Calculated properties

| compound | symmetry | system | method | result |
|---|---|---|---|---|
| CuAu-type In0.5Ga0.5As | - | - | DD-r2SCANH with spin-orbit coupling | DD-r²SCANH direct–fundamental gap difference Eg,dir − Eg 0.00 eV |
| ordered In0.25Ga0.75N | Cm, No. 8 | substitutional Ru impurity at the Ga site (RuGa) | r2SCAN, against HSE06's band edges | donor ionization energy 0.22 eV; trap depth of the deepest defect level, relative to the nearest band edge 0.66 eV |
| AgMg2InS4 | Cm | - | DFT (r2SCAN) | ε∞ (r2SCAN) 4.96 |
| ordered Sn0.125Ge0.875Te | R3m, No. 160 | substitutional As impurity at the Te site (AsTe) | the study of a defect (r2SCAN+rVV10, against HSE06's band edges) | E_form (mid-gap Fermi level, growth conditions favoring the defect) 0.06 eV |
| MnCoGe4 | I4/m, No. 87 | - | DFT (r2SCAN) | volume per atom 15 Å³/atom |
| MnFe6Ge | P-6m2, No. 187 | - | DFT (r2SCAN) | net spin moment 1.3 μB per atom |
| Y9In3N2 | P-3m1 | - | DFT (r2SCAN) | formation energy from the elements -0.9 eV per atom |
| AuIn3 | P42/n, No. 86 | - | DFT (r2SCAN) | formation energy from the elements -0.1 eV per atom |